DFT results

Calculations on Cs3Rb2CuSb2 [R-3m] with PET-OMat-S (machine-learned potential) yield an elastic constant C44 of 3.40 GPa, a polycrystalline Poisson's ratio ν (Hill average) of 0.310, a polycrystalline P-wave velocity of 2.246 km s⁻¹, a speed of sound (shear waves, polycrystal) of 1.178 km s⁻¹ and a Debye temperature derived from elastic moduli of 111.4 K.
With r²SCAN, we obtain for Nb2RuAl3 [P63/mmc] an elastic constant C44 of 114.3 GPa, a polycrystalline Poisson's ratio ν (Hill average) of 0.265, a polycrystalline P-wave velocity of 6.881 km s⁻¹, a speed of sound (shear waves, polycrystal) of 3.893 km s⁻¹ and a Debye temperature derived from elastic moduli of 517.5 K.
With PET-OMat-S (machine-learned potential), we obtain for TiAu2Cu [P4/mmm] an elastic constant C44 of 76.39 GPa and a polycrystalline Poisson's ratio ν (Hill average) of 0.396.
Calculations on NaTaN2 [I-42d] with GGA-PBEsol yield an elastic constant C44 of 44.65 GPa, a polycrystalline Poisson's ratio ν (Hill average) of 0.280, a polycrystalline P-wave velocity of 4.336 km s⁻¹, a speed of sound (shear waves, polycrystal) of 2.396 km s⁻¹ and a Debye temperature derived from elastic moduli of 318.2 K.
With GGA-PBEsol, we obtain for Hf2Pt2InSb [I-42d] an elastic constant C44 of 75.34 GPa, a polycrystalline Poisson's ratio ν (Hill average) of 0.307, a polycrystalline P-wave velocity of 4.298 km s⁻¹, a speed of sound (shear waves, polycrystal) of 2.266 km s⁻¹, a Debye temperature derived from elastic moduli of 273.9 K and a directionally averaged hole effective mass (harmonic mean) of 0.421 m0.
Calculations on Mo3RuCo2Si3 [P3m1] with MACE-MPA-0 (machine-learned potential) yield an elastic constant C44 of 37.00 GPa, a polycrystalline Poisson's ratio ν (Hill average) of 0.368, a polycrystalline P-wave velocity of 5.716 km s⁻¹, a speed of sound (shear waves, polycrystal) of 2.609 km s⁻¹ and a Debye temperature derived from elastic moduli of 353.8 K.
With EAM (force field), we obtain for Co12Cu3Pd [P-6m2] an elastic constant C44 of 53.71 GPa, a max. Γ phonon freq. (computed cell) of 307.9 cm-1, an energy relative to the composition-weighted average of Co3Cu and Co3Pd in their P-6m2 forms of -3.289 meV atom⁻¹, a polycrystalline Poisson's ratio ν (Hill average) of 0.340, a polycrystalline P-wave velocity of 5.208 km s⁻¹ and a speed of sound (shear waves, polycrystal) of 2.562 km s⁻¹.
With PET-OMat-S (machine-learned potential), we obtain for NiAgCu2 [I4/mmm] an elastic constant C44 of 67.41 GPa, a polycrystalline Poisson's ratio ν (Hill average) of 0.364, a polycrystalline P-wave velocity of 4.562 km s⁻¹, a speed of sound (shear waves, polycrystal) of 2.109 km s⁻¹ and a Debye temperature derived from elastic moduli of 301.1 K.
With Stillinger-Weber (force field), we obtain for CdHg4Se2Te3 [I-4m2] an elastic constant C44 of 20.46 GPa, a polycrystalline Poisson's ratio ν (Hill average) of 0.335, a polycrystalline P-wave velocity of 2.981 km s⁻¹, a speed of sound (shear waves, polycrystal) of 1.483 km s⁻¹ and a Debye temperature derived from elastic moduli of 157.0 K.
Calculations on LaYBi [P4/nmm] with PET-MAD-S 1.6 (machine-learned potential) yield an elastic constant C44 of 23.99 GPa, a polycrystalline Poisson's ratio ν (Hill average) of 0.290, a polycrystalline P-wave velocity of 3.551 km s⁻¹, a speed of sound (shear waves, polycrystal) of 1.931 km s⁻¹ and a Debye temperature derived from elastic moduli of 201.6 K.
Calculations on La5As4S [I4/mmm] with PET-OMat-S (machine-learned potential) yield an elastic constant C44 of 25.11 GPa, a polycrystalline Poisson's ratio ν (Hill average) of 0.263, a polycrystalline P-wave velocity of 4.457 km s⁻¹, a speed of sound (shear waves, polycrystal) of 2.527 km s⁻¹ and a Debye temperature derived from elastic moduli of 272.7 K.
Calculations on InGeS3 [P-31m] with SevenNet-l3i5+D3(BJ) (machine-learned potential) yield an elastic constant C44 of 8.12 GPa and a polycrystalline Poisson's ratio ν (Hill average) of 0.293.